DFT results

Within r²SCAN+rVV10, the reaction Cl(g) → Cl(surface) on 6.5 Cl atoms nm⁻² on initially bare Si0.5Ge0.5(100) with p(2×2) buckled dimers (1.23 nm² supercell) (remark: this method missed its lab check on metals; one random arrangement of the alloy) is found to have a cumulative average reaction energy up to this coverage, starting from zero of -3.84 eV.

Within rev-vdW-DF2, CH3CH(CH3)OH(ads) → CH3C(CH3)OH(ads) + H(ads) on Ir(111) at a PF3 precoverage of 2.9 nm⁻² (supercell area of 1.03 nm²) (remark: this method missed its lab check on clean surfaces' barriers) is found to have an intrinsic activation energy of the surface step, from the adsorbed reactant of 0.74 eV and a ΔEa,app (covered − clean), with gas-phase reference states of -0.13 eV.